First-principles data

pseudowollastonite-type GeO3Sr [C2/c, #15]; r2SCAN meta-GGA; rms atomic displacement of strontium per Cartesian direction at 298 K: 0.088 Å; rms atomic displacement of germanium per Cartesian direction at 298 K: 0.077 Å; rms atomic displacement of oxygen per Cartesian direction at 298 K: 0.104 Å
Br6SrTh [Pmma, #51], electrons in the conduction band; r²SCAN + spin-orbit coupling (remark: The electrons are so heavy that they may hop rather than move in bands, which the calculation assumes); Seebeck coefficient at 900 K and a carrier concentration of 1e+18 cm⁻³: -804 uV/K; Seebeck coefficient at 900 K and a carrier concentration of 1e+19 cm⁻³: -606 uV/K; Seebeck coefficient at 900 K and a carrier concentration of 1e+20 cm⁻³: -407 uV/K; Seebeck coefficient at 900 K and a carrier concentration of 1e+21 cm⁻³: -208 uV/K